DFT results

With r2SCAN+rVV10, we obtain for Br6PbSbTl (#163) an ab-plane hole mass of 0.62 m_e and a c-axis hole effective mass of 0.57 m_e.
With r2SCAN+rVV10, we obtain for Cl11Hg5K (#12) a mh* (∥ b) of 2.1 m_e, a hole effective mass at 6 degrees from the crystallographic a direction of 5.0 m_e and a m* of holes at 6° from the normal to (001) of 10 m_e.
Calculations on Se3TlYZn (#63) with r2SCAN+rVV10 yield an a-axis hole effective mass of 0.69 m_e, a mh* (∥ b) of 0.73 m_e and a c-axis hole effective mass of 0.92 m_e.
With DFT-r2SCAN, we obtain for Cs2F6Th (#71) an a-axis hole effective mass of 3.7 m_e and a mh* (∥ b) of 9.6 m_e.
Calculations on C4H5AgN4S2 (#2) with r2SCAN+rVV10 yield a hole effective mass at 14 degrees from the crystallographic a direction of 2.7 m_e, a hole effective mass at 15° from the normal to the ac plane of 7.0 m_e and a mh at 8° to [001] of 24 m_e.
Calculations on AsCsF6Ni (#5) with r2SCAN+U yield an effective mass of holes normal to the (100) plane of 4.4 m_e, a mh* (∥ b) of 17 m_e and a c-axis hole effective mass of 35 m_e.
With DFT-r2SCAN, we obtain for AgIn2LiS4 (#82) an ab-plane hole mass of 1.3 m_e and a c-axis hole effective mass of 1.5 m_e.
Calculations on C15H18NOP (#4) with r2SCAN+rVV10 yield a mh* (∥ b) of 3.0 m_e and a hole effective mass at 2 degrees from the crystallographic a direction of 5.8 m_e.
With r2SCAN+rVV10, we obtain for Al2Se2BrCl (Cm) a hole eff. mass (13° from bc-plane normal) of 1.2 m_e, a mh* (∥ b) of 2.2 m_e and a mh at 13° to [001] of 2.5 m_e.
With r2SCAN+rVV10, we obtain for C10H13ClN4O (Cc) a mh* (∥ b) of 3.8 m_e and a mh at 6° to [001] of 9.6 m_e.
With r2SCAN+U+rVV10, we obtain for CdCl2-type NiCl2 (R-3m) an ab-plane hole mass of 1.7 m_e.
Calculations on ordered Li2Se0.5S0.5 (#123) with DFT-r2SCAN yield an ab-plane hole mass of 0.98 m_e and a c-axis hole effective mass of 1.2 m_e.
With r2SCAN+rVV10, we obtain for MnMoS4 (#187) an ab-plane hole mass of 0.89 m_e and a c-axis hole effective mass of 0.52 m_e.
With r2SCAN+rVV10, we obtain for BrH12N7P2 (#2) an effective mass of holes at an angle of 4° to [110] of 1.3 m_e and an effective mass of holes at an angle of 9° to [1−10] of 3.5 m_e.
With r2SCAN+rVV10, we obtain for Cl3PrY (#12) a mh* (∥ b) of 1.3 m_e, an a-axis hole effective mass of 1.8 m_e and an effective hole mass along the ab-plane normal of 43 m_e.
Calculations on O3SnSr (#167) with DFT-r2SCAN yield an ab-plane hole mass of 1.8 m_e and a c-axis hole effective mass of 1.9 m_e.
With r2SCAN+U, we obtain for Ba2LuO6W (#166) an ab-plane hole mass of 3.7 m_e and a c-axis hole effective mass of 2.5 m_e.
With r2SCAN+U, we obtain for AgCrF4 (P21/c) an effective mass of holes at an angle of 10° to [101] of 2.0 m_e, a mh* (∥ b) of 4.4 m_e and an effective mass of holes at an angle of 17° to [10−1] of 6.7 m_e.
Calculations on F2K2O5Pa2 (#139) with DFT-r2SCAN yield an ab-plane hole mass of 0.65 m_e.
Calculations on CsCrP2Se4S3 (C2) with r2SCAN+rVV10 yield a hole eff. mass (4° from bc-plane normal) of 2.3 m_e, a mh at 4° to [001] of 9.1 m_e and a mh* (∥ b) of 23 m_e.
Calculations on FrAm(PO4)2 (C2/m) with DFT-r2SCAN yield a mh* (∥ b) of 1.1 m_e and a hole effective mass at 2 degrees from the crystallographic a direction of 4.6 m_e.
Calculations on h-BN-type OZn (#194) with DFT-r2SCAN yield an ab-plane hole mass of 2.9 m_e and a c-axis hole effective mass of 0.51 m_e. Measurements on OZn (phase not stated) find a hole mass of 0.59 m_e (along c, 1.6 K, magnetoreflection). Measurements on OZn (wurtzite, P63mc) find a hole mass of 0.59 m_e (in the basal plane, B valence band).
Calculations on KNiCoCl6 (P312) with r2SCAN+U+rVV10 yield an ab-plane hole mass of 4.8 m_e and a c-axis hole effective mass of 37 m_e.
With DFT-r2SCAN, we obtain for O3U (#19) an a-axis hole effective mass of 1.6 m_e, a c-axis hole effective mass of 2.5 m_e and a mh* (∥ b) of 4.0 m_e.